We ran PBEsol on Mg2Y3Sn in P-3m1 (+1.2% biaxial strain in the (0001) plane) and found that its density of states within about 0.2 eV of the Fermi level is 0.749 states/eV per atom, its energy relative to the unstrained cell is 3.098 meV/atom and its mean in-plane stress, positive in tension is 1.592 GPa.